DFT results

nitrogen substituting for oxygen near the interface of amorphous Al₂O₃ on amorphous In₃GaZn₂O₈, layer: amorphous In₃GaZn₂O₈, distance from interface 1: 0.1 Å, bonded atoms: 1 Al + 1 Ga + 1 In by HISS (remark: one site in one model; a metastable level in HSE06; not converged with the cell's size; the same calculation in HSE06 missed its lab check) -> thermodynamic charge-state transition energy (+1/0) measured from the valence band top of amorphous In₃GaZn₂O₈ 1.91 eV